| compound | symmetry | system | method | remark | result |
|---|---|---|---|---|---|
| HfO10V2W | P4, no. 75 | neutral O self-interstitial, 28-atom cell, from the pure elements | vdW-DF-cx | doubtful: it includes the strain energy of another functional's geometry | E_form 0.0 eV |
| (11-20) GaMg3 surface | P-6m2, no. 187 | 7.9 Å film | OFR2 | - | computed energy band gap 0.0 eV |
| PdRb2SSe | Imm2, no. 44 | - | hybrid DFT (HSE06) | - | computed lowest direct band-gap energy E_dir 2.640 eV |
| In3Ga5TeSe7 | P3m1 | Al substituting for Ga (site 3 of 5), 1 in 15 | r2SCAN+D3(BJ) | - | cell parameter a 3.884 Å; c 33.18 Å; ⟨d⟩ from the doped site to its 4 NNs 2.508 Å; ΔV_atom/V_atom 0.034 % |
| tetragonal strontium hafnate | I4/mcm, no. 140 | - | hybrid DFT (HSE06) | - | atomic volume 14 Å³/atom |
| CaPt5Sb | P-1, no. 2 | neutral Ca on the Pt site (12-fold site), 42-atom cell, from the pure elements | optPBE-vdW | doubtful: it includes the strain energy of another functional's geometry | E_form -1.8 eV |
| InIrO8Sc2 | Cmmm, no. 65 | - | DFT (LDA) | - | DOS near EF (about ±0.4 eV) 0.434 states/eV per atom |
| CuMgP2Y | P3m1, no. 156 | Ag-for-Mg substitution, 1 in 9 | DFT (r2SCAN) | - | cell parameter a 4.003 Å; c 6.843 Å; ⟨d⟩ from the doped site to its 4 NNs 2.553 Å; ΔV_atom/V_atom 0.509 % |
| Cl6Cs2Th | P-3m1, no. 164 | neutral Cl self-interstitial, 27-atom cell | r2SCAN+rVV10 | - | total spin magnetic moment of the cell 1 Bohr magnetons; maximum site-projected spin moment 0.350 Bohr magnetons |
| PtS6Sn2 | C2/m, no. 12 | P-for-S substitution (next to 1 Pt and 2 Sn), 1 in 18 | rev-vdW-DF2 | - | substitutional energy 1.7 eV |
| (110) Pt2ScZn surface | P4/mmm, no. 123 | 9.3 Å film | DFT (LDA) | - | DOS near EF (about ±0.2 eV) 0.332 states/eV per atom |
| Mo4NbTa2Ti | R-3m, no. 166 | - | DFT (r2SCAN) | - | DOS near EF (about ±0.2 eV) 0.961 states/eV per atom |
| scheelite-type zirconium silicate | - | Au-for-Zr substitution, 25% Au | WC | - | total spin magnetic moment of the cell 1 Bohr magnetons; maximum site-projected spin moment 0.393 Bohr magnetons |
| (100) CoGeLaN surface | P4/nmm, no. 129 | 3.8 Å film | hybrid DFT (HSE06) | - | computed energy band gap 0.0 eV |
| BaSi2 (barium disilicide) | C2/m, no. 12 | (010)-oriented surface, 4.2 Å film | hybrid DFT (HSE06) | doubtful: it includes the strain energy of another functional's geometry | specific surface energy 0.6 J/m^2 |
| FeIr3La2P4 | P-4m2, no. 115 | Ru-for-Fe substitution, 1 in 4 | hybrid DFT (HSE06) | - | DOS near EF (about ±0.4 eV) 0.297 states/eV per atom |